{"formula": "trigonal Ga5AlN5P", "sg": "P3m1, #156", "case": "(0001) in-plane biaxial strain of +4.5%", "xc": "PBE+D3", "mean atomic volume [Å^3/atom]": 13.7}
{"formula": "SnS2", "case": "freestanding sheet, under an in-plane biaxial strain of +3%", "xc": "r2SCAN meta-GGA", "energy difference ΔE with respect to the unstrained lattice [meV atom⁻¹]": 20.25, "mean in-plane 2D stress (positive = tensile) [N/m]": 2.615}